Computed values

According to PBEsol ΔSCF on r²SCAN+rVV10 geometries, a Ga atom (in C2H5Ga; bonded to C, and to 3 N of the surface) of reacted GaEt3 (split into C2H5Ga (on N) and 2 × C2H5 (on Si)) on pristine β-Si3N4(0001) (surface coverage 0.67 nm⁻²) (remark: not checked against measurements; the surface is metastable, as it has a lower form; other products may be lower) has a gallium 2p3/2 core-level binding-energy shift relative to gas-phase TEG Ga bonded to 3 C of 0.16 eV.

According to HSE06 ΔSCF, an N atom (bonded to 4 Ga at 1.95 to 2.08 Å; 3.0 Å from the defect's centre; 6.2 Å into the GaN from the interface at the N face (000-1) of GaN) at an N vacancy (charge -1; 6.2 Å into the GaN from the interface at the N face (000-1) of GaN) in a stack of epitaxial Al0.25Ga0.75N on GaN(0001) with no misfit strain relaxation (remark: atoms' shifts narrowly missed their lab check; one small model of the interface; the alloy is an ordered stand-in) has a N 1s core-level shift relative to the mean binding energy inside defect-free GaN of -0.42 eV.

At the DFT-HSE06 level, Ar(i) in B3 AlP (μi = μi(pure element) for every species) (remark: a lower state may be missing; not checked against measurements) shows an E_form (EF at midgap) of 5.49 eV, an energetically most favorable charge state, Fermi level halfway between VBM and CBM of 0.00 e and a ΔEf(q = 0) with the Fermi energy at the VBM of 5.49 eV.

According to DD-PBE0 on r²SCAN geometries, an interstitial Ag atom in amorphous hydrogenated silicon nitride, a-SiN:H, containing 20 at.% H (q = +1, EF = Eg/2 above the VBM, average of the lowest-energy sites of all cells) (remark: not checked against measurements; the glass is a bond-switching model; the glass settled further in some cells; the guest binds to a flaw of the glass in some cells) has a solution energy relative to an isolated Ag atom of -0.99 eV.

At the DFT-r2SCAN level, an O atom (bonded to 1 In and 2 Zn; 3.33 Å from the defect) at an O vacancy holding one H (charge -1; as H on metal; the missing O was bonded to 5 Zn; nearest metals Zn at 1.8 Å, Zn at 1.9 Å, Zn at 2.1 Å, Zn at 2.2 Å and Zn at 2.3 Å) in amorphous indium zinc oxide with an atomic In:Zn ratio of 1:2 (remark: such values missed their lab check; a learned potential made the glass; it may ionize in a larger cell; metals trap two of the electrons, and in HSE06 such forms are almost never as stable as charge +1) shows a nuclear quadrupole coupling constant C_Q of ¹⁷O of 4.80 MHz and a ηQ of 0.37.

According to HSE06 ΔSCF on r²SCAN+rVV10 geometries, a surface N atom (bonded to 3 Ga, and to Cl of the adsorbate; level with the adsorbate-free surface's top heavy atom) beside reacted Cl2 (split into Cl (on N) and Cl (on Ga)) on bare GaN(10-10) (coverage 1.01 per nm²) (remark: its lab check passed, but had no case like this; other products may be lower; less sure, as electrons probably drifted into a level that the hole pulls down) has a N 1s binding energy (referenced to the vacuum level of the adsorbate-free surface, calibrated to one measured line) of 403.72 eV and a N 1s binding energy shift relative to the substrate peak of 1.93 eV.

According to HSE06 + transition-state theory with a kT/h prefactor, V_O near the Al2O3/GaN(0001) interface (1.7 Å into the amorphous Al2O3 from interface 2, the N face, (000-1), of GaN against Al2O3, total charge +1, reaction: H in the O vacancy → the vacancy + H on a nearby anion) (remark: one path at one site in one model; an end point may not be fully relaxed; more than one step, with one saddle converged; not checked against measurements) has a log10 of the ZPE-corrected forward rate constant in s⁻¹ at 125 °C of -26.2 and a log10 of the ZPE-corrected forward rate constant in s⁻¹ at 400 °C of -10.0.

At the binary-encounter-Bethe (BEB) theory on G0W0 levels//ωB97X-D3(BJ) level, gaseous CH3CF=CH2 (name: 2-fluoropropene) (remark: not checked against measurements) shows an electron energy at the peak of the ionisation cross section of 84 eV.

At the PBEsol on r²SCAN+rVV10 geometries level, an unsupported (010) nanosheet comprising 6 cationic layers of antipolar Pbca-HfO2 (orientation given for a 10.0 × 5.2 × 5.0 Å bulk cell, top and bottom each with 2 × (O exchanged for 2 F) per 50 Å²) (remark: not checked against measurements) shows a surface energy per unit area (mean of both faces, relative to the crystal and free HF and H2O at 0 K) of 0.0 J/m², an energy above the monoclinic bulk (space group P21/c), with HF and H2O referenced to the free molecules at 0 K of 50.0 meV per cation, an E(parent bulk) − E(monoclinic P21/c bulk) of 42.3 meV per cation and an absolute vacuum-level difference between the two surfaces of 0.00 eV.

According to ωB97M-V/SMD//B3LYP-D4 with no outer waters, the aqueous conversion of [Co(C5H7O2)(OH)(H2O)3]⁺ (octahedral, singlet, ligand bound by 2 carbonyl O) to [Co(C5H7O2)(OH)(H2O)3]⁺ (octahedral, quintet, ligand bound by 2 carbonyl O) (ligand, in any protonation state: acetylacetonate) (remark: not checked against measurements) has a standard free energy change ΔG° at 25 °C of 29.4 kJ/mol.

According to r²SCAN+rVV10//rev-vdW-DF2, the SiH2I–I bond-breaking step SiH2I2* → SiH2I* + I* on Si-terminated NiSi2(111) with 5.2 CH2CHCH2 nm⁻² preadsorbed (1.15 nm² of surface per periodic cell) (remark: the same calculation in rev-vdW-DF2 missed its lab check on clean surfaces' barriers; the layer has a lower arrangement that the search missed; the barrier may be too high, as the path starts above the reactants' lowest state; the surface itself rearranges; the layer rearranges into a higher form than its reference, and a lower one may exist; the search may have missed a lower arrangement of the layer; only an estimate, as no saddle converged) has a transition-state energy relative to the gas-phase reactant of 1.23 eV.

At the rev-vdW-DF2 level, an ordered monolayer of the phosphonic acid C11H25O3P (R-PO(OH)2 → RPO3H* + ½ H2, R = undecyl) on Ta(110) (clean surface) (5.21 × 10¹⁴ molecules/cm², 2 per cell) (remark: this kind of calculation missed its lab check; such changes were mostly too negative) shows a ΔΦ of -2.79 eV.

At the DFT-r2SCAN level, Cr substituting for Ge at the 30° Shockley partial in Ge (Fd-3m, no. 227) (Burgers vector 1/6⟨112⟩, line along ⟨110⟩, glide plane (111), core structure: glide set, with its core atoms paired along the line, one defect per 16.1 Å of line) shows a nearest-neighbor distance of Cr at the dislocation core, charge state -1 of 2.47 Å, a Loewdin partial charge of the chromium atom at the dislocation core, for overall defect charge -1 of 0.79 e, a Hirshfeld moment on the Cr atom at the dislocation core (q = -1) of 3.41 μB, a distance of the lowest-energy site from the dislocation core centre, charge state -1 of 3.0 Å and a Voronoi excess volume, before segregation, of its most favourable core site at charge -1 of 5.8 %.

At the r²SCAN+rVV10 level, initially bare Si(100), with buckled dimers (p(2×2)), after adsorbing 1.7 N per nm² (1.18 nm² cell) (remark: a rebuilt layer, which a real surface needn't reach; this method missed its lab check on level shifts) shows a HOMO level of the slab's upper half relative to vacuum of -5.17 eV and a LUMO energy of the top half of the slab with respect to the vacuum level of -4.46 eV.

According to DFT-HSE06, K on Zr's site in HfZrO4 (Cmmm) (with the pure elements as reservoirs) (remark: a hybrid suits this metal reservoir poorly; not checked against measurements) has an E_form (EF at midgap) of 8.83 eV, an energetically most favorable charge state, Fermi level halfway between VBM and CBM of -3 e, a ΔEf(q = +1) with the Fermi energy at the VBM of 12.82 eV, a ΔEf(q = 0) with the Fermi energy at the VBM of 13.66 eV and a ΔEf(q = -3) with the Fermi energy at the VBM of 16.86 eV.

At the r²SCAN on HSE06 geometries level, Mo(Si) in 4H-SiC (4H polytype, charge 0, spin 1, on the quasi-cubic site of Si, about C3v symmetry, nucleus: C with 4 Si at 1.87 to 1.90 Å, 4.76 Å from the atom with the most spin, mean of 6 alike) shows a spin density integrated over the atom's Voronoi cell of 0.002 electrons.

At the transition-state theory on PBEsol level, a single Ti adatom at a B step (with a triangular microfacet) of Hf(0001) (remark: the same calculation in r2SCAN+rVV10 missed its lab check on barriers; functionals disagree on its spin; only a scale, as the barrier is under 3 kT) shows a single-path hop rate of a step-attached adatom along the step foot at 25 °C of 9.5e+11 s⁻¹, a single-path hop rate of a step-attached adatom along the step foot at 100 °C of 1.1e+12 s⁻¹, a single-path hop rate of a step-attached adatom along the step foot at 250 °C of 1.4e+12 s⁻¹ and a single-path hop rate of a step-attached adatom along the step foot at 400 °C of 1.5e+12 s⁻¹.

At the PBE0-D3(BJ)/SMD//B3LYP-D4 with no outer waters level, the aqueous conversion of [Y(C2H4NO2)(OH)(H2O)5]⁺ (dodecahedral, singlet, ligand bound by 1 amine N and 1 carboxyl O) to [Y(C2H4NO2)(OH)(H2O)4]⁺ (pentagonal bipyramidal, singlet, ligand bound by 1 amine N and 1 carboxyl O) (balanced by liquid water; ligand, in any protonation state: glycinate) (remark: not checked against measurements) shows a standard free energy change ΔG° at 25 °C of -8.2 kJ/mol.

According to transition-state theory on r²SCAN+rVV10, the reaction Si-H + NH3 → Si-NH2 + H2 of one molecule with one Si-H bond in a-Si:H with C_H = 10 at.% (simulation cell: H12Si108) (one selected 1.5 Å bond with a low TS, the attacked Si bonded to H at 1.50 Å and to Si at 2.32, 2.36 and 2.37 Å, the leaving H bonded to 1 Si) (remark: not checked against measurements; a learned potential made the glass; some cells of the glass have a lower form; the highest of 2 saddles; no tunnelling or back reaction) has a log10 of the reaction rate per bond in s⁻¹ at 400 °C, in equilibrium with the gas at 1 bar of -0.2 and a log10 of the reaction rate per bond in s⁻¹ at 900 °C, in equilibrium with the gas at 1 bar of 2.3.

According to HSE06 on r²SCAN geometries, an O atom (bonded to 3 In; 2.94 Å from the defect) at an O vacancy holding one H (charge -1; as H on metal; the missing O was bonded to 2 In and 1 Ga; nearest metals In at 1.8 Å, In at 1.8 Å, Ga at 2.1 Å, In at 3.1 Å and Ga at 3.2 Å) in a-InGaZnO (In:Ga:Zn = 4:2:3) (remark: such values missed their lab check; a learned potential made the glass; it may ionize in a larger cell; metals trap two of the electrons, and in HSE06 such forms are almost never as stable as charge +1) has a nuclear quadrupole coupling constant C_Q of ¹⁷O of 5.32 MHz.

At the rev-vdW-DF2 level, an Ag adatom on bare RuAl(110) (remark: the same calculation in r2SCAN+rVV10 missed its lab check on barriers) shows an activation energy for adatom hopping along the easiest direction of 0.234 eV.

At the HSE06 ΔSCF on r²SCAN+rVV10 geometries level, a Si atom (in C3H9Si; bonded to 3 C, and to O of the surface) of reacted SiMe3F (split into C3H9Si (on O) and F (on Zr)) on clean monoclinic ZrO2(-111) surface (surface coverage 0.75 nm⁻²) (remark: its lab check passed, but had no case like this; other products may be lower) shows a Si 2p3/2 binding energy (referenced to the vacuum level of the adsorbate-free surface, calibrated to one measured line) of 105.99 eV.

According to DFT-r2SCAN, interstitial N paired with Cu substituting for Ir in Ir (Fm-3m, no. 225) (108-site supercell, pair separation 3.20 Å, 2 common host neighbors, N coordinated by 4 Ir) has a shortest N-Ir interatomic distance of 1.91 Å.

According to RPBE//rev-vdW-DF2, the reaction Ni(Me-amd)2(g) + BH3(g) → Ni(s) + BH2N(C(CH3)(NCH3))(CH3)(g) + HMe-amd(g) (HMe-amd: N,N'-dimethylacetamidine, Me-amd: N,N'-dimethylacetamidinate) (remark: this method missed its lab check, putting depositions too far uphill) has a reaction energy (electronic) of -2.72 eV, a Gibbs reaction energy at 200 °C, all gases at 1 bar each of -2.57 eV, a Gibbs reaction energy at 300 °C, all gases at 1 bar each of -2.57 eV and a Gibbs reaction energy at 400 °C, all gases at 1 bar each of -2.56 eV.